Q: What does r2SCAN+rVV10//rev-vdW-DF2 give for the Cl dissociation step Mo((CH$_{3}$)$_{3}$CN)2Cl$_{2}$* → Mo((CH$_{3}$)$_{3}$CN)2Cl* + Cl* on molybdenum(110) at an B precoverage of 24.0 nm⁻² (1.75 nm² cell) (remark: the same calculation in rev-vdW-DF2 missed its lab check on clean surfaces' barriers; the barrier may be far too high, as the path may not begin at the reactant's lowest pose; the search may have missed a lower arrangement of the layer; no saddle was found on the path)?
A: The energy of the proposed path's top relative to the gas-phase reactant is -2.51 eV.

Q: What does optB88-vdW//rev-vdW-DF2 give for the reaction SiH2I2* → SiH2I* + I* on Ni/Si-terminated NiSi(111) precovered with 1.9 acac per nm² (1.54 nm² cell, acac: acetylacetonate) (remark: the same calculation in rev-vdW-DF2 missed its lab check on clean surfaces' barriers; any barrier to entering the layer is left out; no saddle was found on the path)?
A: The energy of the proposed path's top relative to the gas-phase reactant is -0.60 eV.